Computed values

[r2SCAN] TiRhAs [#216], for T = 600 K: κL = 15 W/(m K), isotopically pure κph = 15 W/(m K), phonon thermal conductivity κph in grains of size 100 nm = 9.4 W/(m K), lattice component of thermal diffusivity = 6.1 mm²/s, isochoric heat capacity per unit volume = 2.42 MJ/(m³ K), heat-capacity-weighted anharmonic phonon linewidth as a percentage of frequency = 0.62
[r2SCAN] Ca3ZnON2 [P4/mmm], at 600 K: κph ∥ a = 4.4 W/(m K), κL along b = 4.4 W/(m K), lattice thermal conductivity along [001] = 4.8 W/(m K)
[r2SCAN] Zn2SiO4 (zinc orthosilicate) [#121], for T = 600 K: κph ∥ a = 7.8 W/(m K), κL along b = 7.8 W/(m K), lattice thermal conductivity along [001] = 11 W/(m K)
[r2SCAN+rVV10] WOBr4 (tungsten tetrabromide oxide) [#79], for T = 600 K: κL = 1.3 W/(m K), isotopically pure κph = 1.3 W/(m K), phonon thermal conductivity κph in grains of size 100 nm = 1.2 W/(m K), lattice component of thermal diffusivity = 0.83 mm²/s, isochoric heat capacity per unit volume = 1.54 MJ/(m³ K), heat-capacity-weighted anharmonic phonon linewidth as a percentage of frequency = 5.0
[r2SCAN] kesterite Cu2BeSnSe4, for T = 300 K: κL = 6.2 W/(m K), isotopically pure κph = 6.3 W/(m K), phonon thermal conductivity κph in grains of size 100 nm = 2.8 W/(m K), lattice component of thermal diffusivity = 3.5 mm²/s, isochoric heat capacity per unit volume = 1.77 MJ/(m³ K), heat-capacity-weighted anharmonic phonon linewidth as a percentage of frequency = 1.9
[r2SCAN+rVV10] C22H12MnO8 [#2], for T = 300 K: κL = 2.1 W/(m K), isotopically pure κph = 2.1 W/(m K), phonon thermal conductivity κph in grains of size 100 nm = 1.9 W/(m K), lattice component of thermal diffusivity = 1.3 mm²/s, isochoric heat capacity per unit volume = 1.71 MJ/(m³ K), heat-capacity-weighted anharmonic phonon linewidth as a percentage of frequency = 7.0
[r2SCAN+U] CaMnP2O7 (calcium manganese diphosphate) [#2], for T = 600 K: κph ∥ a = 1.4 W/(m K), κL along b = 1.7 W/(m K), lattice thermal conductivity along [001] = 1.5 W/(m K)
[r2SCAN+rVV10] BaCaCdSb2 [Cmc21], at 600 K: κL = 0.86 W/(m K), isotopically pure κph = 0.86 W/(m K), phonon thermal conductivity κph in grains of size 100 nm = 0.71 W/(m K), lattice component of thermal diffusivity = 0.69 mm²/s, isochoric heat capacity per unit volume = 1.25 MJ/(m³ K), heat-capacity-weighted anharmonic phonon linewidth as a percentage of frequency = 3.8